DFT results

Formula & Space group & Functional & Result \\
\hline
Ag₂RhGa & P4/mmm & r2SCAN meta-GGA & magnitude of CQ(Ga) 25.1 MHz; maximum gallium nuclear quadrupole resonance (NQR) frequency 12.6 MHz \\
HAsO₃ & P2₁/c & r2SCAN+rVV10 & magnitude of CQ(As) 59.5 MHz; maximum arsenic nuclear quadrupole resonance (NQR) frequency 31.0 MHz \\
SrLaCoFeO₆ & Cm & r2SCAN+U & magnitude of CQ(La) 18.3 MHz; maximum lanthanum nuclear quadrupole resonance (NQR) frequency 3.59 MHz; cobalt electric field gradient (Vzz) 11.8 ×10²¹ V/m²; ηQ(Co) 0.25; magnitude of CQ(Co) 120 MHz; maximum cobalt nuclear quadrupole resonance (NQR) frequency 25.5 MHz \\
Zr2CuZn & P4/mmm & r2SCAN meta-GGA & magnitude of CQ(Cu) 9.87 MHz; maximum copper nuclear quadrupole resonance (NQR) frequency 4.94 MHz; zinc electric field gradient (Vzz) -0.70 ×10²¹ V/m²; ηQ(Zn) 0.00; magnitude of CQ(Zn) 2.08 MHz; maximum zinc nuclear quadrupole resonance (NQR) frequency 0.623 MHz \\
TiVC₂ & R3̄m & r2SCAN meta-GGA & magnitude of CQ(V) 1.73 MHz; maximum vanadium nuclear quadrupole resonance (NQR) frequency 0.371 MHz; carbon electric field gradient (Vzz) -0.12 ×10²¹ V/m²; ηQ(C) 0.00 \\
Ta₄Ru₂N & Fd3̄m & r2SCAN meta-GGA & magnitude of CQ(N) 0.193 MHz; maximum nitrogen nuclear quadrupole resonance (NQR) frequency 0.144 MHz \\
NaO2 & Pbca & r2SCAN meta-GGA & magnitude of CQ(O) 14.5 MHz; maximum oxygen nuclear quadrupole resonance (NQR) frequency 3.83 MHz \\
CsCaRhF₆ & Imma & r2SCAN meta-GGA & magnitude of CQ(Ca) 2.27 MHz; maximum calcium nuclear quadrupole resonance (NQR) frequency 0.442 MHz; rhodium electric field gradient (Vzz) 7.13 ×10²¹ V/m²; ηQ(Rh) 0.15 \\